We ran r2SCAN+rVV10 on a freestanding (010)-oriented HfO2 thin film 6 cation layers thick, cut from the ferroelectric orthorhombic Pca2_1 phase (polar axis c, with 1 × (O replaced by 2 F) on each face per 26 Å² cell) (remark: not checked against measurements) and found that its surface energy (mean of both faces, relative to the crystal and free HF and H2O at 0 K) is 0.63 J/m², its energy relative to the bulk monoclinic (P21/c) phase and free HF and H2O at 0 K is 218.3 meV per cation, its energy of the crystal that it was cut from relative to the bulk monoclinic (P21/c) phase is 44.8 meV per cation, its energy change from the bare film (per O replaced by 2 F, taking up HF and giving off H2O, negative if favorable) is -2.786 eV, its magnitude of the difference between its faces' vacuum levels is 0.01 eV and its change in ionisation energy from the bare film (from the bulk band edge, mean of both faces) is 1.24 eV.
We ran PBEsol on r2SCAN+rVV10 geometries on a vacuum-separated ZrO2 (100) slab containing 6 cation layers and constructed from the monoclinic structure (space group P21/c) (2×1 cell, bare) (remark: not checked against measurements) and found that its surface energy (mean of both faces) is 1.60 J/m², its energy relative to the bulk monoclinic (P21/c) phase is 460.0 meV per cation and its magnitude of the difference between its faces' vacuum levels is 0.00 eV.
When a vacuum-separated Hf0.5Zr0.5O2 (010) slab containing 12 cation layers and constructed from the monoclinic structure (space group P21/c) (Hf and Zr in alternate planes, bare) is calculated with one-shot HSE06 on r2SCAN+rVV10 orbitals and geometries (remark: not checked against measurements), the surface energy (mean of both faces) is 1.38 J/m² and the energy relative to the bulk monoclinic (P21/c) phase is 190.7 meV per cation.
We ran r2SCAN on r2SCAN+rVV10 geometries on an unsupported (001) slab of rutile TiO2 (space group P42/mnm) containing 10 cation layers (2×2 cell, with 2 NH3 taken up on each face per 84 Å² cell) (remark: not checked against measurements) and found that its surface energy (mean of both faces, relative to the crystal and free NH3 at 0 K) is 0.98 J/m² and its energy change from the bare film (per NH3 taken up, negative if favorable) is -1.185 eV.
When a free-standing (0001) film of 6 cation layers cut from layered hexagonal (P63/mmc) ZnO (indexed on a 3.4 × 3.4 × 4.4 Å cell, bare) is calculated with LDA on r2SCAN+rVV10 geometries (remark: not checked against measurements), the surface energy (mean of both faces) is 0.65 J/m², the energy relative to the bulk wurtzite (P63mc) phase is 260.9 meV per cation, the energy of the crystal that it was cut from relative to the bulk wurtzite (P63mc) phase is 123.7 meV per cation and the magnitude of the difference between its faces' vacuum levels is 0.01 eV.